| crystal | symmetry | case | theory | remark | result |
|---|---|---|---|---|---|
| tetragonal MnAgTl₂Te₄ | I4̄2m | - | PBEsol | - | average volume per atom 34.1 Å³ per atom |
| trigonal CaZn₂O₃ | P3m1 | external pressure of 12 GPa | PBEsol | doubtful | direction-averaged optical dielectric constant 4.491; n_avg (long-wavelength limit, mean over directions) 2.119 |
| RhPtAgAl | F-43m | at 15 GPa | HSE06 | - | N(E) within ~0.2 eV of E_F 0.361 states/eV per atom; mean magnitude of the group velocity on the Fermi surface 6.876 10⁵ m/s |
| monoclinic Co₃CuNi₄ | Cm | (001) in-plane biaxial strain of +1.5% | r²SCAN | - | N(E) within ~0.2 eV of E_F 0.922 states/eV per atom; electron spin polarization in an energy window around E_F -69.53 %; largest local magnetic moment (spin contribution) 2.020 μB; elastic strain energy 6.450 meV per atom; average in-plane normal stress (+ tensile, − compressive) 6.097 GPa |
| hexagonal BaAs | P6₃/mmc | - | vdW-DF-C09 | - | E_f -1.13 eV per atom |
| tetragonal Mo₈Ir | I4/mmm | - | r²SCAN | - | N(E) within ~0.2 eV of E_F 0.928 states/eV per atom |
| AlB2-type zirconium diboride | - | uniaxial strain ∥ [11̄00]: -3%, transverse dimensions constant | PET-OMat-S (machine-learned potential) | - | elastic strain energy 16.76 meV per atom; longitudinal stress in uniaxial tension (+) or compression (−) -17.89 GPa |
| orthorhombic Ru₂CoNiSi₄ | Cmmm | - | LDA | doubtful: the average over energy may be far from the value at the Fermi level itself, and can even change the other way | N(E) within ~0.2 eV of E_F 0.623 states/eV per atom |
| orthorhombic PtAu₂Ag₄ | Cmmm | - | PBEsol | - | average volume per atom 16.7 Å³ per atom |
| V2CrMn | P4/mmm | - | HSE06 | - | E_f 0.41 eV per atom |
| α-silver antimony sulfide | C2/c | (100) in-plane biaxial strain of +1.2% | PBEsol | - | electron effective mass 0.71 m_e |
| cubic Pt₃Al | Pm3̄m | (111) in-plane biaxial strain of +2% | optB88-vdW | - | average volume per atom 15.5 Å³ per atom |